Q: What does GW (G0W0 from PBE) give for Al2AsP [P-4m2]?
A: The calculated band-gap energy is 2.1 eV.

Task: estimate the optB88-vdW result for Pb2Sn2S2TeSe [Pm] (1 + 1 superlattice).
Answer: orientationally averaged effective hole mass (harmonic average) 0.150 m₀

Task: estimate the DFT-PBEsol result for Nb3Ta3C2N4 [Pmm2] (2/2 superlattice).
Answer: mean density of states in a window of roughly ±0.4 eV centred on E_F 0.376 states/eV per atom

Task: estimate the DFT-r2SCAN result for PdCo4 [C2/m].
Answer: mean density of states in a window of roughly ±0.4 eV centred on E_F 0.841 states/eV per atom, spin polarisation near the Fermi level -70.27 % and maximum local spin moment 2.013 μB

Q: What does DFT-PBE give for Cu6PdRhN2 [P4/mmm] (2 + 2 superlattice) (remark: doubtful)?
A: The mean density of states in a window of roughly ±0.4 eV centred on E_F is 0.416 states/eV per atom.

Q: What does PET-OMAD-S+D3(BJ) (machine-learned potential) give for a 2D slab of Al2SeS (2L, θ = 0°, Se-over-hollow registry)?
A: The bilayer E_bind per unit area is 0.421 J/m^2.

Q: What does MACE-MPA-0 (machine-learned potential) give for Ni4PdFeMn2 [P-4m2] (1/1 superlattice)?
A: The formation energy per atom is -0.1 eV/atom.

Q: What does DFT-PBEsol give for ScInN2 [P3m1] (3 + 3 superlattice)?
A: The effective mass of electrons is 0.18 m₀.

Task: estimate the PBE+D3(BJ) result for a 2D slab of niobium(IV) sulfide (two monolayers in the same orientation, sulfur above sulfur).
Answer: a 3.305 Å, mean distance to the closest neighbouring atom 2.466 Å, thickness between the outermost atoms 9.494 Å and center-to-center interlayer distance 6.356 Å

Q: What does MACE-MPA-0 (machine-learned potential) give for HfNbC2 [P-6m2]?
A: The compression modulus is 246 GPa.

Q: What does DFT-PBEsol give for CoNi6Mn [Amm2]?
A: The mean density of states in a window of roughly ±0.4 eV centred on E_F is 1.349 states/eV per atom, the spin polarisation near the Fermi level is -36.88 % and the maximum local spin moment is 2.958 μB.

Q: What does DFT-PBE give for CuAu3Sb4 [P2/m]?
A: The mean density of states in a window of roughly ±0.4 eV centred on E_F is 0.441 states/eV per atom.

Q: What does DFT-PBEsol give for NiCoPd2Ge2Si2 [Pm] (2/2 superlattice)?
A: The ρ_calc is 8.019 g/cc, the mean distance to the closest neighbouring atom is 2.357 Å, the a is 5.453 Å, the lattice parameter b is 3.372 Å, the c-axis lattice parameter is 11.98 Å and the β (conventional cell) is 90.33 deg.

Task: estimate the DFT (LDA) result for Na2Bi2S3Te [Cm].
Answer: effective mass of electrons 0.19 m₀

Q: What does EAM (force field) give for CoPtNi4Cu2 [P3m1] (1 + 1 superlattice)?
A: The compression modulus is 152 GPa.

Q: What does SevenNet-l3i5 (machine-learned potential) give for Zn2STe [P-4m2]?
A: The average volume per atom is 25 Å^3/atom.

Q: What does rev-vdW-DF2 give for a 2D slab of lead monoselenide (bilayer, parallel stacking, Pb over Se)?
A: The bilayer E_bind per unit area is 0.170 J/m^2.

Q: What does SevenNet-0 (machine-learned potential) give for Cu2AgNi [P4/mmm]?
A: The formation energy per atom is 0.1 eV/atom.

Q: What does DFT-PBEsol give for zinc silicon nitride [P3m1]?
A: The a is 3.044 Å, the c-axis lattice parameter is 5.210 Å, the ρ_calc is 4.826 g/cc, the mean distance to the closest neighbouring atom is 1.781 Å and the average distance d_avg from Zn to the 4 nearest atoms is 1.974 Å.

Q: What does DFT-PBE give for Ta3CN2 [P-6m2]?
A: The mean density of states in a window of roughly ±0.4 eV centred on E_F is 0.382 states/eV per atom.

Q: What does PBE+D3(BJ) give for a 2D slab of zirconium(I) chloride (bilayer, 180° twist, Cl on top of Zr)?
A: The calculated band-gap energy is 0.0 eV.

Q: What does DFT-PBEsol give for LiScSeS [P-6m2] (1 + 1 superlattice)?
A: The effective mass of electrons is 1.04 m₀.

Task: estimate the DFT-PBEsol result for GaBP2O8 [P-4] (1/1 superlattice).
Answer: ρ_calc 2.995 g/cc, mean distance to the closest neighbouring atom 1.536 Å, a 4.522 Å, c-axis lattice parameter 7.334 Å, average distance d_avg from Ga to the 4 nearest atoms 1.811 Å and average distance d_avg from B to the 4 nearest atoms 1.483 Å

Q: What does DFT (LDA) give for a 2D slab of hafnium(IV) telluride?
A: The work function Φ is 5.0 eV.

As measured, SnSe2 (P-3m1) has a band gap of 1.0 eV (n-type).
Q: What does PBE+D3 give for CdI2-type stannic selenide?
A: The calculated band-gap energy is 0.3 eV.

Task: estimate the DFT-PBE result for PdNi [P-6m2] (3/3 superlattice).
Answer: formation energy per atom 0.1 eV/atom

Q: What does revPBE give for ZnCdSe2 [P-4m2]?
A: The orientationally averaged effective hole mass (harmonic average) is 0.188 m₀.

Q: What does DFT (LDA) give for a sheet of GeGaSbTe4 (two layers, turned 180°, Te over Ga) (remark: doubtful)?
A: The work function Φ is 5.1 eV.

Task: estimate the DFT (LDA) result for rock-salt BaTe [Fm-3m].
Answer: orientationally averaged effective hole mass (harmonic average) 0.361 m₀

Q: What does HSE06@PBE give for a 2D slab of In2SeS (bilayer, 180° twist, S on top of In) (remark: doubtful)?
A: The ionization potential is 6.1 eV.

Q: What does rev-vdW-DF2 give for a sheet of GeBi2Te4 (two layers, parallel, Te over a deeper Te)?
A: The a is 4.343 Å, the mean distance to the closest neighbouring atom is 3.042 Å, the thickness between the outermost atoms is 24.95 Å and the center-to-center interlayer distance is 13.90 Å.

Q: What does PBE+D4 give for a 2D slab of dibismuth triselenide (2L, θ = 0°, Se aligned over a deeper Se atom)?
A: The ionization potential is 5.6 eV.